Simulation summary

non-crystalline In–Ga–Zn oxide with [In]:[Ga]:[Zn] = 1:3:6, In atom (neighbours O at 2.06, 2.08, 2.14, 2.23, 2.30 and 2.32 Å; nearest metal Zn at 3.01 Å; 4.32 Å from the defect) at an O vacancy holding two H (charge +1; as two H on metals; the missing O was bonded to 4 Zn; nearest metals Zn at 1.8 Å, Zn at 2.1 Å, Zn at 2.5 Å, Zn at 2.8 Å and Ga at 3.4 Å); r²SCAN (remark: a learned potential made the glass; the structure isn't a minimum in HSE06; this form is never the stable one in HSE06); Ns↑ − Ns↓ in the atom's PAW sphere: -0.003 electrons; p-orbital spin population in the atom's PAW sphere: -0.001 electrons; local d spin magnetization in the PAW sphere: 0.003 electrons
HfO2 (polar orthorhombic, Pca2_1) co-doped with Y on 3.12% and Gd on 3.12% of cation sites, with charge-compensating vacancies on 1.56% of the O sublattice, σ = 0, Hf30YGdO63 SQS (one configuration), monodomain, direction 1 = longest axis, direction 3 = +P defined from the fluorite structure; PBEsol (remark: not checked against measurements); piezoelectric stress constant e33: -1.31 C/m²; piezoelectric stress constant e31: -1.34 C/m²; piezoelectric stress constant e32: -1.38 C/m²; piezoelectric stress constant e15: -0.20 C/m²; piezoelectric stress constant e24: 0.64 C/m²
gas-phase reaction SeH(OtBu) → Se + tBuOH; CCSD(T)//PBE0-D3(BJ) (remark: not checked against measurements); heat of reaction at 298 K (ΔH, negative if exothermic): 87.3 kJ mol⁻¹
nickel at the coincidence-lattice interface of molybdenum (110) with the titanium-terminated (111) face of TiN, area per solute 0.98 nm², supercell with 14:13 surface cells, rotation angle 0.8°, in-plane strains in TiN of 0.2% and -2.7%; r²SCAN (remark: this method missed its lab check; an idealized interface, with no sites tried inside the TiN); free-surface minus interface segregation energy per solute atom (Rice-Wang, negative = embrittling), with the solute on the Mo fracture surface: -0.42 eV; change in ideal work of separation per area, solute remaining on the Mo surface: -0.07 J m⁻²
non-crystalline In–Ga–Zn oxide with [In]:[Ga]:[Zn] = 2:1:1, In atom (neighbours O at 2.11, 2.12, 2.17, 2.20 and 2.21 Å; nearest metal Ga at 3.10 Å; 4.76 Å from the defect) at an O vacancy holding one H (charge 0; as H on metal; the missing O was bonded to 1 In, 1 Ga and 1 Zn; nearest metals Zn at 2.0 Å, Ga at 2.2 Å, In at 2.2 Å, Ga at 3.0 Å and Zn at 3.5 Å); HSE06 on r2SCAN geometries (remark: a learned potential made the glass; the structure isn't a minimum in HSE06; it may ionize in a larger cell; this form is never the stable one in HSE06); Ns↑ − Ns↓ in the atom's PAW sphere: 0.005 electrons; p-orbital spin population in the atom's PAW sphere: 0.007 electrons; local d spin magnetization in the PAW sphere: 0.005 electrons
a-InGaZnO4 (low density, 5.53 g/cc), O atom (bonded to 1 Ga and 3 Zn; 3.15 Å from the defect) at interstitial H (charge -1; as a hydroxyl; nearest metals Zn at 2.5 Å, Zn at 2.5 Å, Zn at 2.7 Å, Zn at 3.2 Å and Zn at 3.6 Å); r²SCAN (remark: such values missed their lab check; a learned potential made the glass; it may ionize in a larger cell; metals trap two of the electrons, and in HSE06 such forms are almost never as stable as charge +1; includes a lasting rearrangement of the glass); electric quadrupole coupling constant C_Q of the O-17 nucleus: -2.45 MHz; asymmetry ηQ of the quadrupole coupling tensor: 0.56
bare W(110), reaction Hf(NMe2)4 → C8H23HfN4* + H* (by C-H scission; Hf(NMe2)4 = tetrakis(dimethylamido)hafnium) at a full inhibitor layer of CF3COOH (bound by CF3COOH → C2OF3* + O* + ½ H2; 3.4 per nm²), less one molecule per cell,, 1.48 nm² cell; r2SCAN+rVV10 (remark: not checked against measurements); apparent activation energy relative to the separated reactants: -1.31 eV; shift of the transition-state energy by the inhibitor, inhibited less uninhibited surface, each at its best site: 2.31 eV
gas-phase negative ion formation via e⁻ + SiF2BrI → SiF2I⁻ + Br; ωB97M-V//ωB97X-D3(BJ) (remark: not checked against measurements); thermochemical onset at 0 K: 0.99 eV